Simulation summary

| Compound | Space group | Theory | Density of states at the Fermi energy including spin-orbit interaction [per eV per atom] |
|---|---|---|---|
| Sr<sub>6</sub>Ga<sub>2</sub>Bi intermetallic | Immm | DFT-r2SCAN | 0.49 |
| copper gold silicide (Cu<sub>6</sub>AuSi<sub>2</sub>) | C2/m | DFT-r2SCAN | 0.25 |